Q: What does optB88-vdW//r2SCAN+rVV10 give for an inhibitor layer of butylsilane (bound by SiH3(nBu) + H* → SiC4H11* + H2) on amorphous HfO2 film surface with an areal OH density of 6.7/nm² (1.19 nm² surface unit cell) (remark: r2SCAN+rVV10 missed its lab check on layers' densities and losses; one patch of a glass that a learned potential made; this layer may not form)?
A: The reaction energy per added molecule (from 0 to 0.8 per nm²) is -1.68 eV.

Task: estimate the optB88-vdW//r2SCAN+rVV10 result for an inhibitor layer of butanethiol (bound by BuSH → C4H9S* + ½ H2) on bare W(110) (1.48 nm² cell) (remark: r2SCAN+rVV10 missed its lab check on layers' densities and losses).
Answer: reaction energy per added molecule (from 0 to 0.7 per nm²) -2.55 eV